We ran r²SCAN on strontium lanthanum nickel oxide (SrLaNiO4) in Cmcm and found that its volume is 12.9 Å³/atom.